- iron(II) iodide in C2/m, #12: r2SCAN+U+rVV10 density 5.30 g/cm³, energy above competing phases -198 meV/atom; vs measured: FeI2 (P-3m1): density 5.315 g/cm³
- Cs2KZrF6 in I4/mmm: r2SCAN density 4.16 g/cm³, energy above competing phases 60 meV/atom, cohesive energy 4.62 eV/atom